Compound  Symmetry  System  Method  Remark  Surface formation energy [J/m^2]
half-Heusler LiMgP  No. 216  (111) facet  r2SCAN+rVV10  may be polar  0.91
GaAlAsP  R3m  (11-26) surface  DFT (r2SCAN)  -  1.07
ZrIrSb  F-43m  (331) surface  DFT (r2SCAN)  may be polar  1.89
Ti15VO24  P1  (11-1) surface  DFT (r2SCAN)  -  1.28
ScPd2B  P6222  (10-12) surface  DFT (r2SCAN)  -  1.90
Cu3AsO4  No. 121  (213) facet  DFT (r2SCAN)  perhaps lowered by a distortion  0.11
ZnTi6N4  No. 63  (130) facet  DFT (r2SCAN)  -  1.75
SrPd2Sb2  P4/nmm  (101) surface  DFT (r2SCAN)  -  0.74
Cs2CoF5  P4/mmm  (100) surface  DFT (r2SCAN)  may be polar  0.56
cadmium diarsenide  No. 98  (211) facet  DFT (r2SCAN)  may be polar  0.63
C2ONSF  No. 29  (301) facet  r2SCAN+D4  -  0.13
ScAu2In  No. 225  (111) facet  DFT (r2SCAN)  -  1.07